Computed values

[HSE03] Ru2Al3 in I4/mmm, tetragonal: density of states within about 0.4 eV of the Fermi energy = 0.203 states/eV per atom
[LDA] In2AsP in P4/mmm, tetragonal, 1/1 SL: density of states within about 0.4 eV of the Fermi energy = 0.512 states/eV per atom
[r2SCAN] Sr2Pt6BC in P4mm, tetragonal, 2/2 SL: density of states within about 0.4 eV of the Fermi energy = 0.257 states/eV per atom
[PBEsol] MgCdGe2P4 in R3m, rhombohedral, 1/1 SL: density of states within about 0.4 eV of the Fermi energy = 0.235 states/eV per atom
[LDA] Hf2HgN in P63/mmc: density of states within about 0.4 eV of the Fermi energy = 0.347 states/eV per atom
[SCAN] tetragonal NbRu: density of states within about 0.4 eV of the Fermi energy = 1.038 states/eV per atom
[LDA] CdHgAs2P2 in C222, orthorhombic, 2/2 SL: density of states within about 0.4 eV of the Fermi energy = 0.088 states/eV per atom
[r2SCAN] C15 NbCr2 in Fd-3m, cubic: density of states within about 0.4 eV of the Fermi energy = 1.033 states/eV per atom